Calculated properties

Al₂Cu₂SSe₂Te (P1, #1)
functional: DFT-LDA
remark: doubtful: it includes the strain energy of another functional's geometry
energy of mixing from CuAlSeTe and CuAlSeS in the Cc structure: 17.51 meV/atom